Calculated properties

Y-doped monoclinic HfO2 (P21/c) with Y on 6.25% of cation sites and charge-compensating vacancies on 1.56% of O sites, clamped to the polar phase's (001) plane at +3% biaxial strain, in its own lowest orientation, one quasi-random Hf30Y2O63 cell by r2SCAN+rVV10 => mean Bader charge on Y atoms 2.23 e, mean Bader charge on Hf atoms 2.72 e, mean Bader charge on O atoms -1.37 e
Y/Ta co-doped tetragonal ZrO2 (P42/nmc) with 6.25% Y and 6.25% Ta on the cation sites, clamped to the polar phase's (001) plane at -2% biaxial strain, in its own lowest orientation, one quasi-random Zr28Y2Ta2O64 cell by r2SCAN+rVV10 => mean Bader charge on Y atoms 2.26 e, mean Bader charge on Zr atoms 2.70 e, mean Bader charge on Ta atoms 3.00 e, mean Bader charge on O atoms -1.34 e
Y-doped tetragonal (P42/nmc) Hf0.5Zr0.5O2 with Y on 6.25% of cation sites and compensating vacancies on 1.56% of O sites, clamped to the polar phase's (001) plane at -3% biaxial strain, in its own lowest orientation, one quasi-random Hf15Zr15Y2O63 cell by r2SCAN+rVV10 => mean Bader charge on Y atoms 2.25 e, mean Bader charge on Hf atoms 2.73 e, mean Bader charge on Zr atoms 2.69 e, mean Bader charge on O atoms -1.36 e
Y-substituted polar orthorhombic ZrO2 with Y on 6.25% of cation sites and 1.56% of the O sites vacant to compensate it, (001) film at -2% biaxial strain, one quasi-random Zr30Y2O63 cell by r2SCAN+rVV10 => mean Bader charge on Y atoms 2.23 e, mean Bader charge on Zr atoms 2.68 e, mean Bader charge on O atoms -1.35 e